{"formula": "clean α-MoO3(010) surface", "case": "ligand transfer O* + SOCl2 → O-SOCl* + Cl*, which hands Cl to a top Mo atom (originally bonded to 6 O), periodic surface cell, 1.29 nm² in area", "xc": "r2SCAN+rVV10", "remark": "the slab may be too thin", "bond length of the newly formed Cl–Mo bond in the product state [angstrom]": 2.65, "bond length of the newly formed S–O bond in the product state [angstrom]": 1.72}